{"compound": "Dy3Sc2S6", "space_group": "C2/m", "method": "r2SCAN", "bulk modulus [GPa]": 84}
{"compound": "NaPd4InSi", "space_group": "P4/mmm", "method": "PBEsol", "volume [Å³/atom]": 16.0}